First-principles data

Q: What does DFT-r2SCAN give for the (112) surface of Th2Tl in I4/mcm?
A: The work function φ is 3.40 eV.

Task: estimate the DD-RSH-CAM with spin-orbit coupling result for Li2Tl2GeTe4 in C222.
Answer: theoretical band gap 1.14 eV

Task: estimate the r2SCAN+rVV10 result for BaAsF in Cmcm.
Answer: V/N 23.6 A^3/atom

Task: estimate the DFT-r2SCAN result for Sr4Os6O19 in I23.
Answer: formation energy per atom -1.83 eV per atom

Task: estimate the r2SCAN, intrinsic part, bands filled at 300 K result for half-Heusler HfCoBi in F-43m.
Answer: unconventional spin Hall conductivity (r²SCAN, spin polarisation along the spin flow) 0 ħ/e S/cm and spin Hall conductivity σSH from the r2SCAN meta-GGA -3 ħ/e S/cm

Q: What does DFT-r2SCAN give for the (110) face of Ag2HgGeTe3S in Cm?
A: The surface energy per unit area is 0.25 J m⁻².

Q: What does DFT-r2SCAN give for Sr4Ta2O9 in P-3c1?
A: The density is 6.21 g/cm3, the energy above the convex hull of competing phases is 42 meV per atom and the cohesive energy (E_coh) is 6.46 eV per atom.

Task: estimate the DFT-r2SCAN result for ScZrBi in I4/mmm.
Answer: √⟨v_F²⟩ 3.10 10⁵ m/s, plasma energy along the a direction 3.67 eV, b-axis plasma frequency 3.67 eV and unscreened plasma frequency along c 2.44 eV

Task: estimate the Boltzmann equation in r2SCAN+rVV10, with N's mass set to 227 result for AcN in P63mc (temperature: 300, mass of: N, mass: 227.0).
Answer: relative coherence contribution to the lattice thermal conductivity at 300 K (BTE, r2SCAN, one element's mass changed) 0.99 %, r2SCAN BTE 4ph share of heat-carrying phonon scattering at T = 300 K with mass substitution on one element 6.4 %, mean free path above which phonons carry half of the heat at 300 K (Boltzmann transport equation, r²SCAN, altered mass for one element) 37.6 nm, lattice thermal conductivity along the a axis at 300 K from the Boltzmann transport equation in r2SCAN with the atomic mass of one element changed 6.31 W/mK, r2SCAN lattice thermal conductivity κ_lat in the b direction at 300 K from the Boltzmann transport equation with one element's mass altered 6.31 W/mK and lattice thermal conductivity along the c axis at 300 K (BTE, r2SCAN, one element's mass modified) 7.98 W/mK

Q: What does DFT-r2SCAN give for UPd6Cu in P4/mmm?
A: The density is 12.38 g/cm3, the energy above the convex hull of competing phases is 8 meV per atom, the cohesive energy (E_coh) is 4.66 eV per atom and the D(EF) is 0.47 per eV per atom.

Q: What does r2SCAN+rVV10 give for ZrSnF6 in P2/c?
A: The formation energy per atom is -3.48 eV per atom.

Task: estimate the r2SCAN+rVV10 result for the (10-11) face of HoAu3Al7 in R-3c.
Answer: surface energy per unit area 1.56 J m⁻²